Calculated properties

Task: estimate the r²SCAN+rVV10 result for SrHf₄Se₈ (#166).
Answer: calculated bandgap 0.00 eV